Calculations on an O atom (in O4Ru; bonded to Ru; accepting an H bond from O; one of 2 alike) of reacted RuO4 (turned into CH3O4Ru (with CH3 from the slab, on Si)) on trimethylsilylated α-cristobalite SiO<sub>2</sub>(101) (2.4 OSiMe3/nm², 2.4 OH/nm²) (surface coverage 0.61 nm⁻²) with r2SCAN+rVV10 (remark: one of several forms of this termination; other products may be lower) yield an oxygen–ruthenium bond length of 1.70 Å, a H···A distance as acceptor A in O–H···A of 1.91 Å and a height above the topmost non-hydrogen atom of the adsorbate-free surface of -1.8 Å.
With r2SCAN+rVV10, we obtain for an O atom (bonded to Ru; one of 2 alike) of intact adsorbed RuO4 on hydroxylated monoclinic HfO2(-111), with 2.3 terminal OH and 2.3 bridging OH per nm² (coverage 0.76 per nm²) an oxygen–ruthenium bond length of 1.69 Å and a height above the topmost non-hydrogen atom of the adsorbate-free surface of 2.3 Å.
Calculations on a surface O atom (bonded to Ru, and to Si of the adsorbate; 0.9 Å above the adsorbate-free surface's top heavy atom) beside reacted SiI4 (split into ISi (on O and Ru) and 3 × I (on Ru)) on O-precovered Ru(0001) (0.25 ML, hcp sites, 2×2) (surface coverage 0.99 nm⁻²) with r2SCAN+rVV10 (remark: other products may be lower) yield an oxygen–ruthenium bond length of 2.08 Å and an oxygen–silicon bond distance to the adsorbate of 1.60 Å.
Calculations on an O atom (in O3Ru; bonded to Ru, and to Si of the surface; accepting an H bond from O) of reacted RuO4 (split into O2Ru (on Si) and 2 × O (on Si)) on (2×1)-reconstructed Si(100) surface with one Si–OH and one Si–H per dimer, all Si–OH on the same side of the row (surface coverage 0.85 nm⁻²) with r2SCAN+rVV10 (remark: other products may be lower) yield an oxygen–ruthenium bond length of 2.08 Å, a d(O–Si_surf) of 1.63 Å, a H···A distance as acceptor A in O–H···A of 1.80 Å and a height above the topmost non-hydrogen atom of the adsorbate-free surface of -0.3 Å.